Compound & Case & Functional & Remark & Result \\
\hline
clean (111)A surface of GaAs with 2×2 reconstruction & reaction Ga(CH3)3(g) → Ga(CH3)2* + CH3* (dissociative adsorption; Ga(CH3)2 goes to the As atom and CH3 to the Ga atom) at two bonded surface atoms (bare Ga and bare As), surface cell area 1.66 nm² & ωB97M-V//r2SCAN+rVV10 & r2SCAN+rVV10 missed its lab check on barriers & E$_{a}$ from the adsorbed state 0.14 eV; energy of the transition state above the separated reactants -0.58 eV; reverse barrier 0.61 eV; max(E$_{j}$ − E$_{i}$) over all states i and later states j of the reaction path 0.14 eV \\
hydroxylated anatase TiO$_{2}$(001) (4.7 terminal OH nm⁻²) & reaction OH* + H2S → SH* + H2O (surface group's replacement), surface cell area 1.28 nm² & RPBE//r2SCAN+rVV10 & not checked against measurements & E$_{a}$ from the adsorbed state 1.27 eV; energy of the transition state above the separated reactants 1.13 eV; reverse barrier from the adsorbed products 0.20 eV; overall barrier height, largest energy difference between any state and a later, higher one, counting desorption 1.27 eV \\
α-cristobalite SiO$_{2}$(101) with a single-silanol surface concentration of 4.9 × 10¹⁴ cm⁻² & reaction O-H* + GeCl4 + NH3 → O-GeCl3* + NH3·HCl (first ligand exchange), 1.63 nm² surface cell & HSE06-D3(BJ)//r2SCAN+rVV10 with a CCSD(T) cluster correction & r2SCAN+rVV10 missed its lab check on barriers & activation energy E$_{a}$ measured from the adsorbed state 0.27 eV; ΔE$_{TS}$ (vs. separated reactants) -0.91 eV; reverse barrier from the adsorbed products 0.81 eV \\
otherwise H-passivated Si(111) surface & reaction F* + H* → HF(g) (recombinative desorption) at two neighbouring top atoms (Ge-F and Ge-H), surface cell area 1.15 nm² & RPBE//r2SCAN+rVV10 & r2SCAN+rVV10 missed its lab check on barriers; a state with two lone dangling bonds may have a lower, spin-polarized form & ΔE‡ 1.69 eV; reverse barrier from the adsorbed products 0.21 eV; overall barrier height, largest energy difference between any state and a later, higher one, counting desorption 1.76 eV \\
Si(100)-2×1 with the dangling bond of every dimer atom saturated by one H & etch step (*Si)2SiI2 + HI(g) → (*Si)SiI3 + *SiH (HI breaking the Si-Si back bond; once the site has reacted with 1 HI), 1.18 nm² supercell & HSE06-D3(BJ)//r2SCAN+rVV10 & r2SCAN+rVV10 missed its lab check on barriers & E$_{a}$ (from the adsorbed state) 1.33 eV; ΔE$_{TS}$ vs. isolated reactants 1.03 eV; reverse barrier 1.60 eV; overall forward barrier (maximum energy rise between any two states in reaction order) 1.33 eV \\
H-covered Ge(100)-(2×1) at 1 ML (one H per dimer atom) & reaction Ge-H* + Zr(NMe2)4 → Ge-NMe2* + ZrH(NMe2)3 (ligand's swap with surface hydrogen), surface cell area 1.28 nm² & rev-vdW-DF2//r2SCAN+rVV10 & not checked against measurements & E$_{a}$ from the adsorbed state 0.63 eV; energy of the transition state above the separated reactants 0.02 eV; reverse barrier from the adsorbed products 0.23 eV; overall barrier height, largest energy difference between any state and a later, higher one, counting desorption 1.40 eV \\
non-crystalline Si$_{3}$N$_{4}$ with surface concentrations [NH$_{2}$] = 4.3 nm⁻² and [NH] = 4.3 nm⁻² & etch step (*N)2(*NH)SiF + HF(g) → (*N)(*NH)SiF2 + *NH (HF breaking the Si-N back bond (to *N), with a neighbouring group of the surface as the proton's relay), at the Si atom initially bonded to one F (1.61 Å) and three N (1.70, 1.78, 1.82 Å), 1.82 Å bond cleaved, 1.16 nm² surface cell & HSE06-D3(BJ)//r2SCAN+rVV10 & r2SCAN+rVV10 missed its lab check on barriers; its edge-sharing tetrahedra may be unusually reactive; one patch of a glass that a learned potential made; one site of one small amorphous model; the surface is metastable, as it has a lower form & activation energy relative to an intermediate 1.07 eV; ΔE$_{TS}$ vs. isolated reactants 0.38 eV; reverse barrier 2.45 eV \\
hydroxylated h-La$_{2}$O$_{3}$(0001) with 10.0 OH/nm² & reaction O-H* + O-TiCl3* → (O)2TiCl2* + HCl (later ligand exchange; following O-H* + TiCl4 → O-TiCl3* + HCl; the grafted Ti is bonded to one O and two OH of the surface), surface cell area 1.20 nm² & ωB97M-V//r2SCAN+rVV10 & r2SCAN+rVV10 missed its lab check on barriers; no saddle was found & ΔE‡ 1.54 eV \\
clean (001) facet of m-ZrO$_{2}$ & etch step CCl4(g) → CCl3 (near the surface, with no covalent bond to it) + Cl (on 2 Zr), where the CCl3 is held as a cation (CCl4 breaking its C-Cl bond), surface unit cell of 1.07 nm² & r2SCAN+rVV10 & not checked against measurements; the saddle may be that of another motion; the surface is metastable, as it has a lower form & E$_{a}$ from the adsorbed state 0.65 eV; ΔE$_{TS}$ (relative to the separated reactants) 0.01 eV; reverse barrier 0.10 eV; largest cumulative energy rise between any state and a later one on the reaction pathway 0.65 eV \\
fluorinated wurtzite ZnO(10$\bar{1}$0) with 11.9 F/nm² & ligand transfer F* + B(OCH3)3 → OCH3* + BF(OCH3)2, which hands OCH3 to a top Zn atom (originally bonded to 4 F and 1 O), surface unit cell of 1.34 nm² & HSE06-D3(BJ)//r2SCAN+rVV10 & r2SCAN+rVV10 missed its lab check on barriers; a higher saddle may lie on the way; a lower path may exist; the surface is metastable, as it has a lower form & E$_{a}$ from the adsorbed state 0.91 eV; maximum energy climb along the path through desorption, from any state to a later one 1.06 eV \\
hydroxylated monoclinic HfO2(-111), with 2.3 terminal OH and 2.3 bridging OH per nm² & reaction O-SiH(NMe2)2* + H2O → O-SiH(NMe2)(OH)* + HNMe2 (co-reactant's ligand exchange; following O-H* + SiH(NMe2)3 → O-SiH(NMe2)2* + HNMe2; the grafted Si is bonded to one O of the surface), 1.31 nm² cell & HSE06-D3(BJ)//r2SCAN+rVV10 & r2SCAN+rVV10 missed its lab check on barriers; a higher saddle may lie on the way; the barrier may be largely the molecule's release from another site & activation energy E$_{a}$ measured from the adsorbed state 0.99 eV; ΔE$_{TS}$ (vs. separated reactants) -0.31 eV \\
unpassivated, adsorbate-free Ge(001) surface, 2×1 & reaction SbH3(g) → SbH2* + H* (dissociative adsorption; SbH2 goes to the Ge atom and H to the Sn atom) at neighbouring atoms of two dimers in one row (bare Ge and bare Sn), surface cell area 2.56 nm² & RPBE//r2SCAN+rVV10 & r2SCAN+rVV10 missed its lab check on barriers; a barrierless path may exist & E$_{a}$ from the adsorbed state 0.49 eV; energy of the transition state above the separated reactants 0.34 eV; reverse barrier 0.87 eV \\
amorphous MgSiO3 & reaction Si-O + HBr → Si-Br + H-O of one molecule with one Si-O bond, at one 1.64 Å bond picked for a low transition state, with the attacked Si bonded to 4 O, and the leaving O to 2 Si and 1 Mg at angles of 124° and 130° to the bond & PBE0-D3(BJ) on r2SCAN+rVV10 geometries & barely checked against measurements; a learned potential made the glass; other bonds change too; probably about 0.2 eV too low, to judge by coupled cluster on molecules; the search is unsure in glasses with a metal; includes the molecule's move from another atom, where it may react more easily & energy barrier relative to the most stable pre-reaction complex at the bond 0.99 eV \\
amorphous Al2O3 with 7.2 F per nm² & ligand transfer F* + NbCl5 → Cl* + NbFCl4, which hands Cl to a top Al atom (originally bonded to 2 O and 2 F), 1.11 nm² cell & RPBE//r2SCAN+rVV10 & r2SCAN+rVV10 missed its lab check on barriers; a higher saddle may lie on the way; one patch of a glass that a learned potential made; the surface is metastable, as it has a lower form & E$_{a}$ from the adsorbed state 0.60 eV; ΔE$_{TS}$ (relative to the separated reactants) 0.55 eV; reverse barrier from the adsorbed products 0.07 eV; maximum energy climb along the path through desorption, from any state to a later one 0.60 eV \\
bare InAs(110) surface & reaction H2O → OH* + H* (dissociative adsorption), surface cell area 1.57 nm² & rev-vdW-DF2//r2SCAN+rVV10 & r2SCAN+rVV10 missed its lab check on barriers & E$_{a}$ from the adsorbed state 1.48 eV; energy of the transition state above the separated reactants 0.76 eV; reverse barrier 0.46 eV \\
Ru(10$\bar{1}$0) with its terrace covered by 4.4 F per nm² & etch step *RuF4 + *F → RuF5(g) (the Ru is an adatom, and takes F from the terrace), surface unit cell of 0.92 nm² & RPBE//r2SCAN+rVV10 & not checked against measurements; its electronic state is in doubt; other bonds change too; r2SCAN+rVV10's magnetism here may be an artefact & kinetic barrier 0.90 eV; reverse barrier from the adsorbed products 0.72 eV \\